Task: estimate the PBEsol result for B2 C1 La1 Pt2(100) (I4/mmm, tetragonal) (film thickness 3.8 Å).
Answer: surface energy 1.82 J/m^2

Task: estimate the r2SCAN result for Ag1 Al6 Cu2 Ni1(11-20) (P3m1, trigonal) (film thickness 8.3 Å).
Answer: surface energy 1.17 J/m^2

Task: estimate the HSE06 result for Fe5 Ni3 Pd1 Pt1(010) (Amm2, orthorhombic) (film thickness 3.6 Å) (remark: doubtful: it includes the strain energy of another functional's geometry).
Answer: surface energy 1.90 J/m^2

Task: estimate the PET-OMat-S (machine-learned potential) result for Al3 Co1(100) (P4_2/mnm, tetragonal) (film thickness 12.4 Å).
Answer: surface energy 1.81 J/m^2

Task: estimate the PBEsol result for Al1 In2 N3(11-20) (P-3m1, trigonal) (film thickness 4.7 Å).
Answer: surface energy 1.98 J/m^2

Q: What does PBEsol give for Bi4 Sc5 Sn1(110) (I4/m, tetragonal) (film thickness 6.6 Å)?
A: The surface energy is 0.88 J/m^2.

Task: estimate the PBEsol result for Ce4 N2 Se3(010) (C2/c, monoclinic) (film thickness 9.9 Å).
Answer: surface energy 0.85 J/m^2

Q: What does r2SCAN+SOC give for Ga4 Rh5 Ti1(110) (P4/mmm, tetragonal) (film thickness 8.3 Å) (remark: doubtful: it includes the strain energy of another functional's geometry)?
A: The surface energy is 1.58 J/m^2.